RPBE predicts that Co at the (21-31) twin boundary in hcp Ru (solute coverage of one atom per 0.93 nm²) (remark: only its sign in r2SCAN was checked against measurements) has a Rice-Wang change in the work of separation per solute atom (negative if embrittling) (solute at its most stable site on either fracture surface) of -0.17 eV. r2SCAN+rVV10 predicts that a free-standing (101) film of 6 cation layers cut from tetragonal (P42/nmc) ZrO2 (indexed on a 3.6 × 3.6 × 5.2 Å cell, bare, doped with 2 Y for Zr and 1 O vacancy per 45 Å² cell, dopants in the outermost cation layer) (remark: this method missed its lab check; the doped film is only metastable with the dopants in the middle) has a segregation energy from the film's middle (negative if favorable) of -0.543 eV per Y. r2SCAN+rVV10 predicts that Cl2(ads) on clean Cu(111) (coverage 1.14 per nm², reacted: split into 2 × Cl (on Cu), 1 Cl-Cl bond opened) has a net Bader charge on the adsorbate's original atoms of -1.08 e and a work function change on adsorption of 0.15 eV. r2SCAN meta-GGA gives the 11 non-hydroxyl O atoms (those within 4 Å of the defect) at interstitial H (charge -1; as a hydroxyl; nearest metals Ga at 2.3 Å, Ga at 2.3 Å, Zn at 2.4 Å, Zn at 2.5 Å and In at 3.2 Å) in amorphous InGaZnO4 cooled from the melt at 270 K/ps (remark: not checked against measurements; a learned potential made the glass; metals trap two of the electrons, and in HSE06 such forms are almost never as stable as charge +1; includes a lasting rearrangement of the glass; without the cell's charged background, about 0.2 eV higher per unit of positive charge) a mean initial-state O 1s binding-energy shift (relative to the same atoms without the defect) of 0.01 eV. r2SCAN+rVV10//rev-vdW-DF2 gives rhombohedral AlF3 (remark: not checked against measurements) a harmonic free energy of formation at 200 °C (from solid Al and F2 gas at 1 bar) of -3.568 eV/atom, a harmonic free energy of formation at 300 °C (from solid Al and F2 gas at 1 bar) of -3.502 eV/atom and a harmonic free energy of formation at 400 °C (from solid Al and F2 gas at 1 bar) of -3.436 eV/atom. B3LYP-D4/C-PCM predicts that the first transition state in the aqueous oxidation of the Si-Si bond of Si(OH)F-Si on an edge of a ten-atom cage cut from silicon and capped with H, as on a (100) face (a cluster model of silicon) by peracetic acid (3 further explicit waters, etchant at 1 mol/L, multistep oxidation; at this point: Si-O forms and H transfer) has a Si-Si distance (bond to the leaving group) of 2.360 Å, a magnitude of the imaginary frequency of 257 cm-1, a Si-O distance (forming bond) of 2.213 Å and an angle between the forming bond and the bond to the leaving group of 82 degrees. B2GP-PLYP-D3(BJ)//ωB97X-D3(BJ) predicts that the gas-phase ion-pair dissociation e⁻ + YBr3 → YBr2⁺ + Br⁻ + e⁻ (remark: not checked against measurements) has a thermochemical threshold energy at 0 K of 7.93 eV. r2SCAN meta-GGA predicts that an O atom (bonded to 2 In and 2 Zn; 3.71 Å from the defect) at an O vacancy (charge +2; the missing O was bonded to 1 In and 3 Zn; nearest metals In at 2.1 Å, Zn at 2.3 Å, Zn at 2.5 Å, Zn at 2.8 Å and Ga at 3.4 Å) in amorphous In-Ga-Zn oxide (In:Ga:Zn = 1:1:2) (remark: such values missed their lab check; a learned potential made the glass) has a quadrupole coupling C_Q of ¹⁷O of -3.00 MHz and a field-gradient asymmetry η of 0.59. r2SCAN with spin–orbit coupling gives Be5Zr in No. 191 (at the r2SCAN equilibrium geometry) a ballistic conductance per area (across the (0001) plane) of 0.362 ×10¹⁵ S/m², a ballistic conductance per area (across the (10-10) plane) of 0.385 ×10¹⁵ S/m², a ballistic conductance per area (across the (11-20) plane) of 0.383 ×10¹⁵ S/m² and a ballistic conductance per area (across the (10-11) plane) of 0.384 ×10¹⁵ S/m². rev-vdW-DF2 on r2SCAN+rVV10 geometries gives the reaction Si-N + NH3 → Si-NH2 + H-N of one molecule with one Si-N bond in Si2N2O in non-crystalline form (minimum over the sampled bonds of this type) (remark: barely checked against measurements; a learned potential made the glass; probably about 0.2 eV too low, to judge by coupled cluster on molecules) a transition-state energy (relative to the free gas and the empty glass) of 0.29 eV. r2SCAN meta-GGA gives the asymmetric 34.3° tilt grain boundary about [110], (-6 6 5)/(1 -1 -3) in bcc Mo an excess volume per area of 0.28 Å and a shortest Mo-Mo distance of 2.37 Å. rev-vdW-DF2 gives the band of the twist of SiH2 bonded to Cl and Si (one mode per cell) at the reacting site before the step SiH2Cl* → SiH* + HCl(g) (at two bonded surface atoms (Si-SiH2Cl and Si-H)) on otherwise H-covered Si(110) (1.3 nm² cell) a harmonic wavenumber of 671 cm-1. rev-vdW-DF2 gives surface-bound HBr on (001)-oriented, Mo/N-terminated beta-phase Mo2N (remark: some starts fell apart, so it may be short-lived) a zero-point energy change on adsorption of 0.03 eV, a net Bader charge on the adsorbate of -0.05 e, a work function change on adsorption (one adsorbate per 1.08 nm²) of -0.34 eV and a highest harmonic wavenumber of the adsorbate of 2138 cm-1. DFT (PBEsol) gives tetragonal (P42/nmc) ZrO2:Sc with Sc at a cation-site fraction of 6.25% and compensating V_O at an O-site fraction of 1.56% (film constrained in plane to the (111) net of the polar phase, biaxially strained by +2%, own lowest-energy orientation, alloy modeled by one Zr30Sc2O63 SQS) (remark: not checked against measurements; the tetragonal cell is distorted, and is tetragonal only on average) a shortest edge of the pseudocubic cell of 5.097 Å, a middle edge of the pseudocubic cell of 5.113 Å and a longest edge of the pseudocubic cell of 5.209 Å. rev-vdW-DF2 gives the band of the bend of OH bonded to Si (mixed with the Si-O stretch of OH bonded to Si; motion of the slab's own bonds; the 2nd highest in wavenumber of 4 such; one mode per cell) at the reacting site before the step O-H* + Hf(NEtMe)4 → O-Hf(NEtMe)3* + HNEtMe on amorphous SiO2 with a surface OH density of 4.1 nm⁻² (cell area 1.5 nm²) (remark: such values missed their lab check in r2SCAN+rVV10; one small patch, and a learned potential made the glass) a harmonic wavenumber of 1039 cm-1. HSE06 hybrid DFT gives an O vacancy with added 2 H near the interface of amorphous Al2O3 on amorphous InGaZnO4 (0.4 Å into the amorphous Al2O3 from interface 2) (remark: one site in one model; one charge is only metastable; the passivant doesn't stay bonded at the defect; includes a wider rearrangement of the stack; an unsure charge correction; this method missed its lab check) a transition level above valence band of amorphous InGaZnO4 (+4/+2) of 2.87 eV.